DFT results

formula & space group & functional & density of electronic states g(E) within roughly 0.2 eV on either side of the Fermi level [states/eV per atom] \\
\hline
TaSiAs & P4/nmm & DFT (PBEsol) & 0.243 \\